When an isolated slab with 5 metal-atom layers built from bulk antipolar Pbca HfO₂ in the (211) orientation (Miller indices referred to a 10.0 × 5.2 × 5.0 Å cell, under -1.5% biaxial strain, clean surfaces) is calculated with r2SCAN+rVV10 (remark: not checked against measurements), the interlayer spacing between cation layers 1 and 2 (numbered from the surface, averaged over both faces) is 2.982 Å and the interlayer spacing between cation layers 2 and 3 (numbered from the surface, averaged over both faces) is 2.975 Å.
We ran r2SCAN+rVV10 on a vacuum-separated Hf₀.₅Zr₀.₅O₂ (111) slab containing 5 cation planes and constructed from the non-centrosymmetric orthorhombic structure (space group Pca2_1) (polar c axis, layer-by-layer Hf/Zr ordering, NH₂⁻ and H⁺ adsorbed on the positive and negative faces respectively, each at 1 per 45 Å²) (remark: not checked against measurements) and found that its cation sublattice layer spacing L1–L2 (L1 at the positive face of the polarization P) is 2.966 Å, its cation sublattice layer spacing L2–L3 (L1 at the positive face of the polarization P) is 2.940 Å, its cation sublattice layer spacing L3–L4 (L1 at the positive face of the polarization P) is 2.949 Å and its cation sublattice layer spacing L4–L5 (L1 at the positive face of the polarization P) is 2.936 Å.
When a vacuum-separated ZrO₂ (110) slab containing 8 cation planes and constructed from the non-centrosymmetric orthorhombic structure (space group Pca2_1) (bulk P along [001], HCl surface density of 3 per 37 Å² on each of the two faces) is calculated with r2SCAN+rVV10 (remark: not checked against measurements), the interlayer spacing between cation layers 1 and 2 (numbered from the surface, averaged over both faces) is 1.714 Å, the interlayer spacing between cation layers 2 and 3 (numbered from the surface, averaged over both faces) is 1.986 Å, the interlayer spacing between cation layers 3 and 4 (numbered from the surface, averaged over both faces) is 1.660 Å and the interlayer spacing between cation layers 4 and 5 (numbered from the surface, averaged over both faces) is 2.018 Å.